[DD-PBE0 on HSE06 geometries] HfZrO4 (hafnium zirconate) (Pc, #7), defect pair of a Ta substitutional on Hf and a La substitutional on Hf, polar orthorhombic phase, Hf and Zr in alternate (001) planes, charge +1, spin 1/2, about C1 symmetry, nucleus: Zr with 7 O at 2.01 to 2.33 Å, 2.1 Å from the atom with the most spin (remark: a lower, rearranged state exists; the isotropic part is numerically unsure by about 3 MHz; the isotropic part lacks core polarization): isotropic ⁹¹Zr hyperfine coupling a = 13.9 MHz
[r²SCAN on HSE06 geometries] monoclinic zirconium oxide, defect pair of a Si substitutional on Zr and a Ge substitutional on Zr, charge +1, spin 1/2, about C1 symmetry, nucleus: Zr with 7 O at 2.00 to 2.44 Å, 2.12 Å from the atom with the most spin (remark: the isotropic part is numerically unsure by about 3 MHz; the isotropic part lacks core polarization; in a test radical the isotropic part was over 25% off the all-electron value): isotropic ⁹¹Zr hyperfine coupling a = 10.8 MHz